First-principles data

crystal  space group  case  theory  remark  result
MoP  P-6m2  Ga on P's site  optB86b-vdW on r²SCAN geometries  not checked against measurements  solution energy of Ga relative to bulk Ga and bulk P 1.51 eV
tetragonal iridium dioxide  P4$_2$/mnm, No. 136  Sn$_\text{O}$  RPBE on r²SCAN geometries  not checked against measurements  E$_{sol}$(Sn) vs. bulk Sn and O$_2$ 5.73 eV
cubic ScAl intermetallic  Pm$\bar{3}$m, No. 221  Ca$_\text{Sc}$, rich limits set by the pure elements or spontaneous vacancies, ignoring other compounds  RPBE on r²SCAN geometries  not checked against measurements  dissolution energy of Ca from bulk Ca (Sc-rich) 0.85 eV; dissolution energy of Ca from bulk Ca (Al-rich) -0.01 eV
cubic zirconium monocarbide  Fm$\bar{3}$m, No. 225  In$_\text{C}$, rich limits set by the pure elements or spontaneous vacancies, ignoring other compounds  PBEsol on r²SCAN geometries  not checked against measurements  dissolution energy of In from bulk In (Zr-rich) 4.42 eV; dissolution energy of In from bulk In (C-rich) 5.39 eV
added Rh atom in a-Zr$_2$Al$_2$O$_7$  -  charge +2, Fermi level at mid-gap, mean over cells' lowest sites  HSE06 on r²SCAN geometries  not checked against measurements; a learned potential made the glass  solution energy with a gas-phase Rh atom as reference -2.71 eV
hexagonal vanadium aluminum carbide  P6$_3$/mmc, No. 194  Ag$_\text{i}$  RPBE on r²SCAN geometries  not checked against measurements  solution energy of Ag relative to bulk Ag 3.76 eV
cubic Mo$_3$Al intermetallic  Pm$\bar{3}$n, No. 223  Zr$_\text{Al}$  optB86b-vdW on r²SCAN geometries  not checked against measurements  solution energy of Zr relative to bulk Zr and bulk Al 1.87 eV
TiB2  P6/mmm  Os on Ti's site  optB86b-vdW on r²SCAN geometries  not checked against measurements; may not be converged with the cell's size  solution energy of Os relative to bulk Os and bulk Ti 4.46 eV